RPBE//rev-vdW-DF2 predicts that adsorbed MoI₂ on Mo(110) with preadsorbed N at 10.7 atoms/nm² (supercell area of 1.12 nm²) (remark: the same calculation in rev-vdW-DF2 missed its lab check on clean surfaces; the surface itself rearranges; the layer has a lower arrangement that the search missed) has a ΔE_f (vs. Mo(s), HI(g), H₂(g)) of -2.52 eV.

r²SCAN gives N_O in amorphous In-Ga-Zn-O (In:Ga:Zn = 1:4:1) (O site, d(Ga–O) = 1.80, 1.81, 2.03 Å in the defect-free cell, E_F = E_CBM, chemical potentials from ½N₂ and ½O₂) (remark: a learned potential made the glass; not checked against measurements, and a related check on crystals missed; one site in one model) a charged-state formation energy (q = -1) of 4.35 eV.